Computed values

Calculations on a surface Ru atom (bonded to O and 9 Ru, and to Ga of the adsorbate; 1.1 Å below the adsorbate-free surface's top heavy atom; one of 3 alike) beside reacted GaMe3 (split into CH3Ga (on Ru) and 2 × CH3 (on Ru)) on Ru(0001) surface with a 1/4 ML p(2×2) oxygen adlayer in hcp hollow sites (adsorption density 0.99 nm⁻²) with RPBE ΔSCF on r2SCAN+rVV10 geometries (remark: its lab check passed, but had no case like this; other products may be lower) yield a core-level Ru 3d5/2 binding energy (from the Fermi level, calibrated to one measured line) of 279.88 eV and a core-level Ru 3d5/2 binding-energy shift (relative to the substrate's own line) of -0.11 eV.

With r2SCAN ΔSCF on r2SCAN+rVV10 geometries, we obtain for a surface Ru atom (bonded to 6 Al and 4 Ru, and to F of the adsorbate; level with the adsorbate-free surface's top heavy atom; one of 2 alike) beside reacted MoF6 (split into F5Mo (on Al and Ru) and F (on Al and Ru)) on bare RuAl(110) (coverage 1.00 per nm²) (remark: its lab check passed, but had no case like this; its calibration, in a metal, may not carry over; other products may be lower) a core-level Ru 3d5/2 binding energy (from the Fermi level, calibrated to one measured line) of 278.52 eV.